[PBEsol] bare (110) surface of InP, band of the Mo-P stretch of P bonded to three In and Mo (mixed with the motion of the slab's own bonds; one mode per cell) at the reacting site after the step MoO2Cl2 → MoO2Cl* + Cl*, 1.5 nm² surface cell (remark: not checked against measurements; the product may have lower forms): IR intensity per cell with the field normal to the surface = 4.4 km/mol
[RPBE ΔSCF on r2SCAN+rVV10 geometries] clean Co(0001), surface Co atom (bonded to H and 9 Co; level with the adsorbate-free surface's top heavy atom; one of 6 alike) beside the adsorbed product of the step SiH2* → SiH* + H* (earlier: SiH4 dissociates at its bond to H, then the fragment gives H to the face), θ = 1.19 nm⁻² (remark: its lab check passed, but had no case like this; the product may have lower forms; about the mean of a spin-split line): ΔEB(Co 2p3/2) relative to the substrate line = -0.14 eV